Calculated properties

- Ca₂AgCoF₈ (Cmmm, orthorhombic): r2SCAN+U bulk modulus 70 GPa
- K₅ReO₆ (C2/m, monoclinic): DFT (r2SCAN) bulk modulus 44 GPa
- C₁₃H₁₃OP (Pc, monoclinic): r2SCAN+rVV10 bulk modulus 13 GPa
- TiAuZnAl (Pmmm): DFT (r2SCAN) bulk modulus 129 GPa